Calculated properties

compound & case & theory & remark & ⟨M–Cl⟩ bond length of 3-coordinated Cl at the positive polar (P⁺) termination [Å] & average Bader charge on Cl atoms bonded to 3 cations at the positively polarized surface [e] & ⟨M–N⟩ bond length of 4-coordinated N at the positive polar (P⁺) termination [Å] & average Bader charge on N atoms bonded to 4 cations at the positively polarized surface [e] \\
\hline
free-standing wurtzite (P6_3mc) AlN(0001) slab with 6 cation layers & 2×2 cell, with 4 × (Cl⁻ added on the positive face and H⁺ added on the negative face) per 33 Å² cell & r2SCAN+rVV10 & not checked against measurements & 2.48 & -0.79 & 1.91 & -2.33 \\